1. cubic Pt7Au (space group Fm-3m): EAM (force field) lowest optical phonon frequency at Γ (imaginary shown as negative) 61.46 cm^-1
2. cubic ordered Sr0.5Ca0.5Sc2O4 (space group F-43m): rigid-ion Morse (force field) G_VRH 36.17 GPa, isotropic Young's modulus in the Voigt–Reuss–Hill (VRH) scheme 99.83 GPa, ω_max(Γ) of the simulation cell 792.1 cm^-1, mixing energy relative to CaSc2O4 and SrSc2O4 in the Fd-3m structure 5.611 meV atom⁻¹, Voigt-Reuss-Hill Poisson ratio ν_VRH 0.380, polycrystalline P-wave velocity 7.112 km/s
3. tetragonal Cu4TiTe4 (space group I-42m): DFT-HSE06 cell volume per atom 24.3 Å³/atom
4. orthorhombic B3P2Sb (space group Imm2): DFT (LDA) calculated direct gap Eg,dir 0.835 eV
5. monoclinic CsCl2 (space group C2/m): DFT-PBEsol (remark: without LO-TO splitting) ω_max(Γ) 346 cm^-1
6. tetragonal Ga4CO4 (space group I-4): TASK electron effective mass 0.29 m_0
7. RbAuC2 (space group P42/mmc): MS2 formation energy 0.33 eV/atom
8. monoclinic MoRu (space group P21/m): SCAN near-Fermi-level density of states (DOS, window half-width ≈ 0.2 eV) 0.973 states/eV per atom
9. hexagonal Ta4InGeN2 (space group P-6m2): TPSS (remark: doubtful: it includes the strain energy of another functional's geometry) formation energy -0.50 eV/atom
10. tetragonal BaZn2GaGe (space group I-4m2), on the lattice of BaAu2GaGe: DFT-HSE06 near-Fermi-level density of states (DOS, window half-width ≈ 0.2 eV) 0.349 states/eV per atom
11. trigonal LaYCu2S4 (space group P-3m1): DFT (LDA) cell volume per atom 26.0 Å³/atom
12. tetragonal aluminum thiophosphate (space group I-4): MACE-MPA-0 (machine-learned potential) (remark: without LO-TO splitting) ω_max(Γ) 487 cm^-1
13. orthorhombic CaLaZn4 (space group Imm2): DFT-PBEsol near-Fermi-level density of states (DOS, window half-width ≈ 0.2 eV) 0.734 states/eV per atom, G_VRH 22.38 GPa, isotropic Young's modulus in the Voigt–Reuss–Hill (VRH) scheme 59.18 GPa, Voigt-Reuss-Hill Poisson ratio ν_VRH 0.322, polycrystalline P-wave velocity 3.811 km/s, S-wave velocity of the polycrystalline material 1.952 km/s
14. cubic HfPtNiZn (space group F-43m): DFT-HSE06 calculated energy band gap 0.00 eV
15. orthorhombic Au2GeSSe2 (space group Cmc21): evGW0@r2SCAN calculated energy band gap 1.90 eV
16. tetragonal RuCd2 (space group P4/mmm): DFT-PBEsol lowest optical phonon frequency at Γ (imaginary shown as negative) 67.70 cm^-1
17. trigonal SrLa2Se3 (space group P-3m1): DFT (LDA) near-Fermi-level density of states (DOS, window half-width ≈ 0.2 eV) 0.440 states/eV per atom
18. orthorhombic Ti4PtAg (space group Cmmm): DFT-HSE06 (remark: doubtful: it relaxed to a cell whose proportions differ from the given one's by over 8%; without LO-TO splitting) ω_max(Γ) 321 cm^-1
19. tetragonal Ti4CoP (space group I422): PET-OMat-S (machine-learned potential) cell volume per atom 14.7 Å³/atom
20. monoclinic PtCo4Pd (space group P2/m), on the lattice of MnCo4Pd: DFT-PBEsol near-Fermi-level density of states (DOS, window half-width ≈ 0.2 eV) 0.798 states/eV per atom, spin polarization around the Fermi energy -54.84 %, highest spin moment of any atom 1.781 μ_B
21. monoclinic Si2Ge3C (space group Cm): r2SCAN+SOC near-Fermi-level density of states (DOS, window half-width ≈ 0.2 eV) 0.060 states/eV per atom
22. Pb2Sn2Se2STe (space group Cm): DFT-HSE06 calculated direct gap Eg,dir 0.540 eV
23. InB5P3Sb3 (space group P3m1): DFT-HSE06 (remark: without LO-TO splitting) ω_max(Γ) 807 cm^-1
24. trigonal In3AsSb2 (space group P3m1): DFT-PBEsol calculated energy band gap 0.00 eV